Computed values

adsorbed CH₂CC on Ir(100) / rev-vdW-DF2 (remark: this method missed its lab check) / formation energy referenced to gas-phase CH₄ and H₂ 2.51 eV